{"formula": "Zr2Ir3Si4", "sg": "Cmce", "xc": "GGA-PBEsol", "energy of formation [eV/atom]": -1.0}
{"formula": "SrLi2I4", "sg": "Cmmm, No. 65", "xc": "r²SCAN+rVV10", "energy of formation [eV/atom]": -1.6}
{"formula": "Ti8BN7", "sg": "Fm-3m, No. 225", "case": "treated as non-magnetic", "xc": "r²SCAN", "energy of formation [eV/atom]": -1.8}
{"formula": "LiSAF (LiSAF)", "xc": "r²SCAN", "energy of formation [eV/atom]": -3.9}
{"formula": "LaAsTe", "sg": "Pnma, No. 62", "xc": "r²SCAN", "energy of formation [eV/atom]": -1.5}
{"formula": "Y2O2(CO3)", "sg": "Cmcm", "xc": "r²SCAN", "energy of formation [eV/atom]": -3.1}
{"formula": "HgMg2S3", "sg": "Fdd2, No. 43", "xc": "r²SCAN+rVV10", "energy of formation [eV/atom]": -1.2}
{"formula": "pyrochlore neodymium zirconate", "xc": "r²SCAN+rVV10", "energy of formation [eV/atom]": -3.8, "experiment": "formation enthalpy -3.8131 eV/atom (298 K)"}
{"formula": "ZrScAs2", "sg": "I41/amd, No. 141", "xc": "r²SCAN", "energy of formation [eV/atom]": -1.5}
{"formula": "BaLiAs", "sg": "P-6m2, No. 187", "xc": "r²SCAN", "energy of formation [eV/atom]": -1.1}
{"formula": "Ti8MnCu3", "sg": "P4/mmm", "xc": "r²SCAN", "energy of formation [eV/atom]": -0.1}
{"formula": "Ta2SrKO6", "sg": "P4/mmm, No. 123", "xc": "GGA-PBEsol", "energy of formation [eV/atom]": -2.9}
{"formula": "Ca9Ge3O2", "sg": "P-3m1, No. 164", "xc": "r²SCAN", "energy of formation [eV/atom]": -1.3}
{"formula": "Cs7RbMg4(SeO4)8·24H2O", "sg": "P1, No. 1", "xc": "r²SCAN", "energy of formation [eV/atom]": -1.3}
{"formula": "Sr5Ba2B4S13", "sg": "C2/c, No. 15", "xc": "r²SCAN+rVV10", "energy of formation [eV/atom]": -1.7}
{"formula": "Hf7ScO16", "sg": "Fm-3m, No. 225", "xc": "r²SCAN0", "energy of formation [eV/atom]": -3.7}
{"formula": "Fe16Hf6Si7", "sg": "Fm-3m, No. 225", "xc": "r²SCAN", "energy of formation [eV/atom]": -0.4}
{"formula": "gallium(II) sulfide (GaS)", "sg": "R3m, No. 160", "xc": "HSE06+D3", "energy of formation [eV/atom]": -0.8, "experiment": "GaS (P63/mmc): formation enthalpy -50 kcal/mol (298 K)"}
{"formula": "BiZr3Te", "sg": "P4/nmm, No. 129", "xc": "r²SCAN", "energy of formation [eV/atom]": -0.5}
{"formula": "K2Si", "sg": "R-3m", "xc": "r²SCAN+rVV10", "energy of formation [eV/atom]": 0.0}
{"formula": "Pt2CuS4", "sg": "P2/m, No. 10", "xc": "r²SCAN", "energy of formation [eV/atom]": -0.4}
{"formula": "NbTiSbO6", "sg": "P-1, No. 2", "xc": "r²SCAN", "energy of formation [eV/atom]": -2.6}
{"formula": "V2AgLiO4F4", "sg": "P2/c, No. 13", "xc": "HSE06+D3", "energy of formation [eV/atom]": -2.4}
{"formula": "kesterite ZnCu2GeTe4", "xc": "r²SCAN+rVV10", "energy of formation [eV/atom]": -0.2}
{"formula": "CuKTe2", "sg": "P21/c, No. 14", "xc": "r²SCAN", "energy of formation [eV/atom]": -0.5}
{"formula": "CaTe3", "sg": "P-421m, No. 113", "xc": "r²SCAN", "energy of formation [eV/atom]": -0.8}
{"formula": "GaFe8", "sg": "I4/mmm, No. 139", "xc": "r²SCAN+rVV10", "energy of formation [eV/atom]": 0.0}
{"formula": "cesium germanium iodide (CsGeI3)", "sg": "R3m, No. 160", "xc": "r²SCAN+rVV10", "energy of formation [eV/atom]": -0.9}
{"formula": "GaLaGe2O7", "sg": "P21/c, No. 14", "xc": "r²SCAN", "energy of formation [eV/atom]": -2.4}
{"formula": "Ta2La2SrN6", "sg": "I4/mmm, No. 139", "xc": "HSEsol", "energy of formation [eV/atom]": -1.5}
{"formula": "tetrapalladium sulfide (Pd4S)", "sg": "P-421c, No. 114", "xc": "r²SCAN", "energy of formation [eV/atom]": -0.2, "experiment": "formation enthalpy -16.5 kcal/mol (298 K)"}
{"formula": "In3ZnCa4", "sg": "P4/mmm, No. 123", "xc": "r²SCAN", "energy of formation [eV/atom]": -0.5}